crystal	space group	case	method	remark	substitutional energy [eV]
La2Si2O7	No. 1	Se incorporated on the O sublattice (site 1 of 14), on 1 of 28 sublattice sites	SevenNet-l3i5+D3(BJ) (machine-learned potential)	doubtful: the cell isn't fully relaxed	4.35
K2LiSb	No. 63	Na incorporated on the Li sublattice, on 1 of 8 sublattice sites	r2SCAN+rVV10	-	0.44
MoNiAl10	No. 148	Li incorporated on the Ni sublattice, on 1 of 4 sublattice sites	GGA-PBEsol	-	0.30
kesterite Cu2ZnGeS4	No. 82	Ta incorporated on the Cu sublattice (site 1 of 2), on 1 of 10 sublattice sites	r2SCAN+D3(BJ)	doubtful: it includes the strain energy of another functional's geometry	2.38
As2Te3	P-1	Si substituting for As, 1 in 14	rVV10	-	0.45
L12 VRh3	-	Sb incorporated on the vanadium sublattice, on 1 of 8 sublattice sites	r²SCAN	-	0.58
Ag2In2SSe3	C2	Cl substituting for S, 1 in 4	DFT-LDA	doubtful: it includes the strain energy of another functional's geometry	0.40
Ti3AlC	No. 221	Bi incorporated on the Al sublattice, on 1 of 8 sublattice sites	PET-OMat-S (machine-learned potential)	-	0.97
BaCaZn2Ga2	No. 164	Tl incorporated on the Ga sublattice, on 1 of 8 sublattice sites	PET-MAD-S 1.6 (machine-learned potential)	-	0.24
RhPd2	No. 139	Ru incorporated on the Rh sublattice, on 1 of 9 sublattice sites	SevenNet-0 (machine-learned potential)	-	0.21
cubic SrNiO3	-	Co incorporated on the Ni sublattice, on 1 of 8 sublattice sites	GGA-PBEsol	doubtful	-1.12
MgPb7Se8	No. 2	Sn incorporated on the Pb sublattice (site 3 of 4), on 1 of 14 sublattice sites	r2SCAN+rVV10	doubtful: it includes the strain energy of another functional's geometry	0.47
L21 Co2MnGa	-	W incorporated on the Ga sublattice, on 1 of 8 sublattice sites	MACE-MPA-0 (machine-learned potential)	-	1.04
La3RhAg2In3	P31m	Zn substituting for In, 1 in 9	HSE	-	0.65
Pd7Ag5	Pmm2	Pt substituting for Pd (site 1 of 5), 1 in 21	optPBE-vdW	doubtful: it includes the strain energy of another functional's geometry	0.08
D03 Fe3Ga	No. 225	Os incorporated on the Fe sublattice (next to 8 Fe), on 1 of 24 sublattice sites	PET-OMat-S (machine-learned potential)	-	0.89
CaCuSn	No. 62	In incorporated on the Sn sublattice, on 1 of 8 sublattice sites	GGA-PBEsol	-	0.51
Au10Zn2Bi	P-1	Ga substituting for Zn (site 1 of 2), 1 in 4	rev-vdW-DF2	doubtful: it includes the strain energy of another functional's geometry	0.09
Nb3S4	No. 176	Ti incorporated on the Nb sublattice, on 1 of 12 sublattice sites	optB88-vdW	doubtful: it includes the strain energy of another functional's geometry	-0.69
Zr3AlC2 MAX phase	-	Sn incorporated on the Al sublattice, on 1 of 6 sublattice sites	GAM	-	-1.12
CoGa4Al	I4/mcm	Pb substituting for Al, 1 in 4	GGA-PBEsol	-	1.56
Ba2Au4Ga3Sn	No. 21	Ni incorporated on the Au sublattice (site 2 of 3), on 1 of 12 sublattice sites	HSE	-	0.61
Ga4SeS3	C2/m	In substituting for Ga (site 4 of 4), 1 in 24	r2SCAN+D3(BJ)	-	0.26
Cr3GeC	No. 63	Ga incorporated on the Ge sublattice, on 1 of 6 sublattice sites	GGA-PBEsol	-	0.21